wurtzite GaN, vacancy–In complex (V$_\text{Ga}$–In$_\text{Ga}$), spin state with total moment 3 μB for defect charge 0 and 2 μB for defect charge -1 | HISS (remark: the spin is unsure; such values missed their lab check) | reorganization energy in charge state 0, from the optimized geometry of charge state -1 0.70 eV | S$_{HR}$ in charge state 0, from the geometry of charge state -1 18 | ħω_eff, charge state q = 0, along the 0/-1 configuration coordinate 35 meV | reorganization energy in charge state -1, from the optimized geometry of charge state 0 0.73 eV | S$_{HR}$ in charge state -1, from the geometry of charge state 0 18 | ħω_eff, charge state q = -1, along the 0/-1 configuration coordinate 37 meV
α-cristobalite SiO2(101) with 4.9 single silanols per nm², reaction O-SiH2(NEt2)* + H2O2 → O-SiH2(OOH)* + HNEt2 (co-reactant's ligand exchange; following O-H* + SiH2(NEt2)2 → O-SiH2(NEt2)* + HNEt2; the grafted Si is bonded to one O of the surface), 1.63 nm² cell | r2SCAN+rVV10 (remark: other bonds change too) | ZPE correction to the activation energy relative to the adsorbed state -0.07 eV | ZPE(TS) − ZPE(separated reactants) 0.01 eV | ΔE$_{ZPE}$ of reaction, separated products minus separated reactants 0.07 eV
Si(100)-(2×1), with one H on each dimer atom, C atom (in C6H18N3Zr; bonded to 3 H and N; one of 6 alike) of the adsorbed product of the step Si-H* + Zr(NMe2)4 → Si-Zr(NMe2)3* + HNMe2, coverage 0.85 per nm² | HSE06 ΔSCF on r2SCAN+rVV10 geometries (remark: not checked against measurements; the product may have lower forms) | ΔE$_B$ C 1s relative to Zr(NMe2)4 in the gas phase, C with 3 H and N neighbours, averaged over 8 atoms 0.05 eV
aminated m-HfO$_2$(001) (3.8 μ-NH$_2$ nm⁻², 3.8 μ-OH nm⁻²), Co atom (in C7H5CoO2; bonded to 7 C) of reacted CoCp(CO)2 (turned into C7H7CoNO2 (with NH2 from the slab, on Hf)), surface coverage 0.95 nm⁻² | HSE06 ΔSCF on r2SCAN+rVV10 geometries (remark: its lab check passed, but had no case like this; the surface is metastable, as it has a lower form; its calibration, in a metal, may not carry over; other products may be lower; less sure for a transition metal in a compound) | E$_B$(Co 2p3/2) (adsorbate-free surface E$_{vac}$ = 0, calibrated to one experimental line) 784.17 eV
O$_2$Zr (space group P2$_1$/c, no. 14), mode I cleavage on (010), isostructural with baddeleyite, a < b < c, beta = 99 deg, cleavage plane between adjacent O layers 0.08 Å apart in the bulk | r2SCAN+rVV10 on r2SCAN geometries (remark: not checked against measurements; may depend on the slab's thickness; the slab may have begun to change phase, so it may depend on the thickness) | ideal work of separation to form two surfaces relaxed with (1×1) periodicity 3.39 J/m2
wurtzite AlN (space group P63mc), Tc on Al's site, charge -1, spin 5/2, about C3v symmetry, nucleus: N with 3 Al at 1.83 to 1.84 Å and 1 Tc at 2.15 Å, 2.15 Å from the atom with the most spin, mean of 3 alike | DD-PBE0 on HSE06 geometries | isotropic ¹⁴N hfcc 2.02 MHz | axial part b of the ¹⁴N hyperfine interaction (A∥ = a$_{iso}$ + 2b) -0.11 MHz | ¹⁴N quadrupole coupling constant e²qQ/h 0.30 MHz | Voronoi atomic spin population ρ 0.179 electrons
uncovered (110) face of tungsten, C atom (in C8H10O2Ru; bonded to O and Ru, and to 3 W of the surface; one of 2 alike) of the adsorbed product of the step Ru(dmbd)(CO)3 → Ru(dmbd)(CO)2* + CO* (dmbd = 2,3-dimethylbutadiene), surface coverage 0.88 nm⁻² | RPBE ΔSCF on r2SCAN+rVV10 geometries (remark: its lab check passed, but had no case like this; the product may have lower forms) | BE(C 1s) relative to the Fermi edge with single-line experimental calibration 284.44 eV
3C-GaP, substitutional As impurity at the Ga site (As$_\text{Ga}$), spin state with total moment 0 μB for defect charge +2 and 1 μB for defect charge +1 | r²SCAN (remark: the same atoms are lower as another defect; this method missed its lab check) | E(2+/+) - E$_{VBM}$ 0.43 eV | E$_{CBM}$ - E(2+/+) 1.42 eV
a-In-Zn-O (cation ratio In:Zn = 5:1), O atom (bonded to 4 In; 2.74 Å from the defect) at an O vacancy holding one H (charge +1; as H on metal; the missing O was bonded to 3 In and 1 Zn; nearest metals In at 2.1 Å, In at 2.2 Å, In at 2.6 Å, Zn at 3.3 Å and In at 3.4 Å) | LAK on r2SCAN geometries (remark: such values missed their lab check; a learned potential made the glass) | ¹⁷O NMR quadrupolar coupling parameter C_Q -1.70 MHz
the aqueous cleavage of the Si-Si bond of SiF3-SiH3 (a cluster model of silicon) by F⁻ with NH4⁺, 3 further explicit waters, etchant at 1 mol/L, its parts already together, associative path | ωB97M-V/C-PCM//B3LYP-D4 (remark: this method missed its lab check) | relative free energy of the product complex (PC) at 25 °C, with the sum of the isolated reactants set to zero -134.0 kJ mol⁻¹
a-InGaZnO (In:Ga:Zn = 5:1:6), O atom (bonded to 3 In and 1 Zn; 2.89 Å from the defect) at interstitial H (charge -1; as H on metal; nearest metals In at 1.9 Å, In at 2.1 Å, Zn at 2.7 Å, Zn at 2.9 Å and In at 3.1 Å) | r²SCAN (remark: not checked against measurements; a learned potential made the glass; usually not the lowest form at this charge; without the cell's charged background, about 0.2 eV higher per unit of positive charge; with the core hole its sign may differ) | initial-state chemical shift of the O 1s binding energy from its mean in the defect-free film 0.16 eV | initial-state chemical shift of the O 1s XPS binding energy from the same atom's defect-free value 0.09 eV
the aqueous cleavage of the Si-H bond of SiH(SiH3)(OH)-H (a cluster model of silicon) by HF2⁻, 3 further explicit waters, etchant at 1 mol/L, associative path | ωB97M-V/SMD//B3LYP-D4 (remark: this method missed its lab check) | Gibbs free energy of the reactant complex relative to the separated reactants at 25 °C 19.8 kJ mol⁻¹ | G(TS1) − G(separated reactants) for Si–F formation at 25 °C 54.3 kJ mol⁻¹ | Gibbs energy of the addition intermediate at 25 °C measured from the isolated reactants 28.7 kJ mol⁻¹ | G$_{rel}$ of the second TS (Si–H bond rupture with H transfer, 25 °C, zero at the isolated reactants) 52.1 kJ mol⁻¹ | relative free energy of the product complex (PC) at 25 °C, with the sum of the isolated reactants set to zero -85.2 kJ mol⁻¹
a-InGaZnO (In:Ga:Zn = 3:2:1), O atom (bonded to 3 In and 1 Ga at 1.79 to 2.59 Å), non-defective cell, melt-quench realization 4 | r²SCAN (remark: such values missed their lab check; a learned potential made the glass) | ¹⁷O NMR quadrupolar coupling parameter C_Q -3.16 MHz | EFG asymmetry parameter η 0.77
SiH$_3$Cl(ads) → SiH$_2$Cl(ads) + H(ads) on Si-terminated TaSi$_2$(10$\bar{1}$2), CH$_3$O-precovered at 7.9 nm⁻², lateral cell area: 1.53 nm² | optB88-vdW//rev-vdW-DF2 (remark: the same calculation in rev-vdW-DF2 missed its lab check on clean surfaces' barriers; the surface itself rearranges; an adsorbed state may be short-lived; it may split as it lands; the layer has a lower arrangement that the search missed; the saddle has no imaginary mode on a rigid slab; the search may have missed a lower arrangement of the layer; may include a further rebuilding of the surface; the saddle is mainly another motion than the bond's breaking) | forward activation barrier from the adsorbed reactant 0.22 eV
dimerized Ge(100) slab (2×1 reconstruction, one terminal H per dimer atom), band of the Hf-N stretch of N bonded to two C and Hf (mixed with the rock of CH3 bonded to C; the higher in wavenumber of 2 such; one mode per cell) at the reacting site after the step Ge-H* + Hf(NEtMe)4 → Ge-Hf(NEtMe)3* + HNEtMe, A$_{cell}$ = 1.3 nm² | r2SCAN+rVV10 (remark: the product may have lower forms) | weight of the assigned motion in the band 29 %
CoAl (space group Pm-3m), in tension along [110], other stresses relaxed | PBEsol (remark: the same calculation in r2SCAN missed its lab check; in r2SCAN an instability sets in before the peak) | ideal strength in tension (first peak of the true stress vs. strain curve) 38.0 GPa
Al2O3 on As-terminated In0.5Ga0.5As(001), As atom (bonded to 1 H at 1.50 Å, 1 Al at 2.45 Å, 1 Ga at 2.52 Å and 1 In at 2.65 Å; bonded to the added H; 1.4 Å into the In0.5Ga0.5As from the interface) at a regular As-As bond with added 2 H (charge 0; 1.2 Å into the In0.5Ga0.5As from the interface) in a stack | PBEsol ΔSCF on HSE06 geometries (remark: atoms' shifts narrowly missed their lab check; one small model of the interface; the alloy is an ordered stand-in; atoms move off their sites) | As 3d XPS peak shift towards higher binding energy from the mean peak position inside defect-free In$_{0.5}$Ga$_{0.5}$As 0.27 eV | arsenic 3d chemical shift excluding final-state screening, referred to the average photoemission line inside the In$_{0.5}$Ga$_{0.5}$As without the defect -0.10 eV | contribution of final-state effects to the arsenic 3d XPS peak shift from the mean position inside the In$_{0.5}$Ga$_{0.5}$As without the defect 0.37 eV
interstitial carbon near the interface between amorphous HfO$_2$ and the underlying amorphous In$_3$GaZn$_2$O$_8$, 0.9 Å into the amorphous In3GaZn2O8 from interface 2, bonded to 3 O at charge +4, bonded to 1 In + 2 O at charge +2, Fermi level at the VBM of amorphous In3GaZn2O8, against graphite | r²SCAN (remark: one site in one model; includes a wider rearrangement of the stack; not converged with the cell's size; its depth differs with its charge; not checked against measurements) | formation energy, charge state +4 -4.74 eV
rutile SnO2 (space group P42/mnm), In on Sn's site next to In on Sn's site, in its lowest form at each charge | HSE06 (remark: not checked against measurements) | relaxation volume of the defect with charge 0 10.6 Å3
bare (110) surface of rutile GeO$_2$, etch step CH2F2(g) → CH2F (on 1 O) + F (on 1 Ge) (CH2F2 breaking its C-F bond), 1.07 nm² slab model | HSE06-D3(BJ)//r2SCAN+rVV10 (remark: sensitive to the slab's thickness) | calculated E$_{gap}$ (thin slab, incl. surface states, before reaction) 3.49 eV | highest occupied orbital energy of the initial slab on the absolute vacuum scale -9.17 eV | slab LUMO energy vs. vacuum before the reaction step -5.68 eV | calculated thin-slab energy gap at the reaction saddle point, taking surface states into account 3.55 eV | calculated HOMO–LUMO gap of the thin slab with the reaction products adsorbed, including surface states 3.56 eV
Sn-substituted γ-InSe (R3m, 3.12% Sn on the In site, 5.3×10²⁰ cm⁻³), bulk layered crystal, periodic array of neutral dopants, site beside 3 Se and 1 In (in its layer's upper half, along z), at the undoped r2SCAN+rVV10 lattice, site symmetry m, no spin-orbit coupling | r2SCAN on r2SCAN+rVV10 geometries (remark: not checked against measurements; another form is close in energy, and other methods may prefer it; its carriers are neither clearly free nor bound) | ratio of doped to pristine conduction band velocity where E$_F$ would lie with one electron per dopant, corrected for the array's zone folding 0.97 | spectral weight of the unfolded conduction band at the hypothetical E$_F$ for n = N$_{dopant}$ 90 % | proportion of conduction-band wavefunction weight on Sn sites at E$_F$ assuming one electron per dopant 3.7 % | projection of the pristine host conduction band onto the atom the dopant replaces, at the Fermi energy assuming one electron per dopant 1.3 %
α-Al$_2$O$_3$ (space group R$\bar{3}$c, no. 167), Ga–C complex (Ga$_\text{Al}$–C$_\text{Al}$), charge +3, C1 symmetry, local vibrational mode: the highest of 3 | RPBE at r2SCAN's lattice (remark: its lab check passed, but had no case like this) | harmonic wavenumber ν̃ 1390 cm⁻¹
uncovered (111) face of aluminum, band of the Si-Al stretch of Al bonded to two Al, C, N and Si (one mode per cell) at the reacting site after the step SiMe3* → SiMe2* + Me* (earlier: SiMe3(NMe2) dissociates at its bond to NMe2), A$_{cell}$ = 1.1 nm² | r2SCAN+rVV10 (remark: such values missed their lab check in r2SCAN+rVV10; the product may have lower forms) | band position (harmonic approximation) 375 cm⁻¹ | harmonic frequency with H replaced by D 352 cm⁻¹
a-Ga-Zn-O (cation ratio Ga:Zn = 1:2), O atom (neighbours Zn at 1.86 Å (which has 2 O), Zn at 1.90 Å (4 O), Zn at 2.05 Å (4 O), Zn at 2.10 Å (4 O); 2.67 Å from the defect) at an O vacancy (charge 0; the missing O was bonded to 1 Ga and 3 Zn; nearest metals Zn at 1.4 Å, Ga at 1.7 Å, Zn at 2.5 Å, Zn at 2.7 Å and Zn at 2.8 Å), broadened by 1 eV, energy scale aligned to the experimental peak of ZnO | r2SCAN with half a core hole (remark: such values missed their lab check; a learned potential made the glass) | O K-edge XANES onset energy at σ = 0.25 Mb 531.74 eV | O K-edge XAS intensity-weighted average energy (IWAE, 528–548 eV) 538.89 eV | X-ray absorption peak energy E$_p$ (O K edge, 1st of 2 peaks) 534.6 eV | hν at the 2nd of 2 O K-edge absorption maxima 536.7 eV